First-principles data

| crystal | case | theory | remark | ⁷¹Ga quadrupole coupling constant (C_Q) [MHz] |
|---|---|---|---|---|
| InGaZnO4 (amorphous, low density, 5.53 g/cm³) | Ga atom (bonded to 4 O; 3.11 Å from the defect) at an O vacancy holding two H (charge 0; as two H on metals; the missing O was bonded to 2 In and 2 Zn; nearest metals In at 2.0 Å, Zn at 2.2 Å, In at 2.3 Å, Zn at 2.5 Å and Zn at 3.5 Å) | HSE06 on r2SCAN geometries | such values missed their lab check; a learned potential made the glass | 20.8 |